Pt₃In₂ (space group P6₃/mmc)
functional: LAK
remark: doubtful
electronic density of states near the Fermi level (within about 0.4 eV): 0.232 states/eV per atom

SiSn (space group P6₃mc)
functional: SevenNet-l3i5 (machine-learned potential)
V/N: 28 Å³ per atom

WMoSe4, sheet
functional: HSE06@PBE
computed minimum direct band gap: 2.022 eV

Ti₄NiCu₃Al₄ (space group Pm), biaxially strained by -1.5% in the (001) plane
functional: PBE
lattice constant a: 4.900 Å
cell parameter along the b axis: 7.946 Å
cell parameter along the c axis: 5.003 Å
crystallographic density Dx: 5.301 g/cc
mean NN distance: 2.523 Å
d_min(Cu–first shell): 2.371 Å

WC-type molybdenum mononitride (space group P6̄m2), biaxially strained by -3% in the (101̄0) plane
functional: SevenNet-0 (machine-learned potential)
E_strained − E_unstrained: 27.56 meV per atom
average in-plane stress (tensile positive): -14.08 GPa

SbNiSe₃ (space group C2/m), under an applied pressure of 4.5 GPa
functional: rVV10
electronic density of states near the Fermi level (within about 0.2 eV): 0.580 states/eV per atom

TlAlPAs (space group Pmm2), under an applied pressure of 1 GPa
functional: HSE06
computed VBM–CBM gap: 0.6 eV

Mn₂Fe₅PtB₄ (space group Pm)
functional: PET-OMat-S (machine-learned potential)
incompressibility: 176 GPa

ZrGeO4 (space group Pmn21)
functional: PBE
static dielectric constant: 24

neodymium ferrite (space group Pm3̄m), under an applied pressure of 20 GPa
functional: PBEsol
remark: not the ground state
lattice constant a: 3.663 Å
crystallographic density Dx: 8.378 g/cc
mean NN distance: 1.984 Å
d_min(Nd–first shell): 2.590 Å
distance from neodymium to the furthest atom in its first coordination sphere: 2.590 Å
ΔV/V0: -8.040 %
experimental value: NdFeO3 (perovskite, Pnma) at ambient pressure: density = 7.007 g/cm³ (from unit-cell volume)

MgSnO₂ (space group Imma)
functional: r2SCAN+rVV10
computed minimum direct band gap: 2.008 eV

InGaTe₂, sheet
functional: PBE+D3
computed minimum direct band gap: 1.478 eV